First-principles data

orthorhombic YIrB (P212121) by r2SCAN meta-GGA -> volume per atom 16.0 Å³/atom